Computed values

NbTi2C3 [P-3m1], (10-10) surface, 8.0 Å film by rev-vdW-DF2 → theoretical band gap 0.00 eV